{"formula": "Al2 Cu9 Sr3", "sg": "#12", "case": "Zn atom occupying a Cu lattice site (4-fold site), 1 out of 18", "xc": "HSE06", "average DOS within approximately ±0.4 eV of the Fermi level [states/eV per atom]": 0.374}
{"formula": "Ag2 Mg1 S4 Si1", "sg": "#121", "case": "Ga atom occupying a Si lattice site, 1 out of 4", "xc": "HSE06", "remark": "doubtful: a missing or small moment may come from starting with too little spin, or none", "substitution energy [eV]": 1.24}
{"formula": "Al6 Co2 Pt2 Rh1 Ru1", "sg": "#107", "xc": "PBEsol", "theoretical density [g/cm3]": 9.372, "⟨dNN⟩ [Å]": 2.527, "cell parameter a [Å]": 4.224, "unit cell dimension c [Å]": 17.36, "mean separation ⟨d⟩ between ruthenium and its 14 closest neighbors [Å]": 2.731, "mean separation ⟨d⟩ between rhodium and its 14 closest neighbors [Å]": 2.733}
{"formula": "B2 C1 S3 Zr6", "sg": "#2", "case": "neutral antisite C on the B sublattice, cell size N_atoms = 36", "xc": "HSEsol", "average DOS within approximately ±0.4 eV of the Fermi level [states/eV per atom]": 0.263}